Simulation summary

Formula  Space group  Method  Longitudinal acoustic velocity (vL) [km s⁻¹]  Shear wave velocity [km s⁻¹]  TD [K]
Ce3Al  P63/mmc  optB88-vdW  3.02  1.46  155